Computed values

cubic ZnCu3O4 [P-43m, #215]; MACE-MPA-0 (machine-learned potential); volume 11.9 A^3/atom
tetragonal CuScY [I4mm, #107]; SevenNet-l3i5 (machine-learned potential) (remark: without LO-TO splitting); highest optical phonon frequency at Γ 160 cm^-1